First-principles data

- reaction Mo((CH3)3CN)2(N(CH3)2)* → Mo((CH3)3CN)2* + N(CH3)2* on Mo(111): harmonic transition-state theory on r²SCAN+rVV10//rev-vdW-DF2 (remark: the same calculation in rev-vdW-DF2 missed its lab check on barriers) log10(k_f/s⁻¹) at 200 °C 12.6, log10(k_f/s⁻¹) at 300 °C 12.7, log10(k_f/s⁻¹) at 400 °C 12.8, log10 k_b (s⁻¹ per site, unit coverages) at 300 °C 2.3
- reaction Ru(Me-amd)* + H* → Ru* + HMe-amd* on Ru(10-11), HMe-amd: N,N'-dimethylacetamidine, Me-amd: N,N'-dimethylacetamidinate: harmonic transition-state theory on rev-vdW-DF2 (remark: this method missed its lab check on barriers; the saddle is only one stage's, and another may be higher; DFT didn't follow the whole path) 200 °C forward rate constant per site at unit coverages, log10(k/s⁻¹) -4.1, 300 °C forward rate constant per site at unit coverages, log10(k/s⁻¹) -1.1, 400 °C forward rate constant per site at unit coverages, log10(k/s⁻¹) 1.1, log10 k_b (s⁻¹ per site, unit coverages) at 300 °C 1.6
- reaction Ir(EtCp)(cod)* → Ir(cyclo[CCH2CH2CHCHCH2CH2CH])(EtCp)* + H* on Ir(211), cod: 1,5-cyclooctadiene: harmonic transition-state theory on rev-vdW-DF2 (remark: this method missed its lab check on barriers) log10(k_f/s⁻¹) at 200 °C 11.9, log10(k_f/s⁻¹) at 300 °C 12.2, log10(k_f/s⁻¹) at 400 °C 12.4, log10 k_b (s⁻¹ per site, unit coverages) at 300 °C -3.3, log10 of the reactive sticking coefficient at 300 °C 0.0
- the reaction Al(CH3CH(CH2)CH3)(N(CH3)2)* → Al(N(CH3)2)* + CH3CH(CH2)CH3* on Al-terminated γ-TiAl(110): harmonic transition-state theory on rev-vdW-DF2 (remark: this method missed its lab check on barriers) log10(k_f/s⁻¹) at 200 °C 4.1, log10(k_f/s⁻¹) at 300 °C 5.5, log10(k_f/s⁻¹) at 400 °C 6.6, log10 k_b (s⁻¹ per site, unit coverages) at 300 °C 12.8
- reaction Rh(Cp)* + O* → Rh(cyclo[CCHCHCHCH])* + OH* on Rh(111): harmonic transition-state theory on optB88-vdW//rev-vdW-DF2 (remark: the same calculation in rev-vdW-DF2 missed its lab check on barriers) 200 °C forward rate constant per site at unit coverages, log10(k/s⁻¹) -3.5, 300 °C forward rate constant per site at unit coverages, log10(k/s⁻¹) -0.7, 400 °C forward rate constant per site at unit coverages, log10(k/s⁻¹) 1.3, log10 k_b (s⁻¹ per site, unit coverages) at 300 °C 2.5